With r²SCAN+rVV10, we obtain for the band of the umbrella of CH3 bonded to N (one mode per cell) at the reacting site after the step (O)2Hf(NEtMe)2* + H2O → (O)2Hf(NEtMe)(OH)* + HNEtMe (earlier: Hf(NEtMe)4 binds at O-H and loses NEtMe as HNEtMe, then the grafted group loses NEtMe as HNEtMe to another O-H) on amorphous SiO2 with a surface OH density of 4.1 nm⁻² (1.5 nm² per periodic cell) (remark: not checked against measurements; one small patch, and a learned potential made the glass; the product may have lower forms) an IR intensity per cell with the field normal to the surface of 0.1 km/mol.